Simulation summary

crystal, space group, theory, states at the Fermi level [per eV per atom]
orthorhombic La2ZnSi, Imm2, r2SCAN, 0.49
Ca5Au2Ga, I4/mcm, r2SCAN, 0.55